First-principles data

## clean bixbyite Y2O3(111) surface, C atom (in C5H7O2; bonded to H and 2 C) of reacted acetylacetone (enol) (split into C5H7O2 (on Y) and H (on O)), 0.52 nm⁻² coverage
r²SCAN+rVV10 results
remark: other products may be lower
bond length C-H: 1.08 Å
shortest bond length C-C: 1.40 Å
longest bond length C-C: 1.42 Å
height above the adsorbate-free surface's top heavy atom: 1.9 Å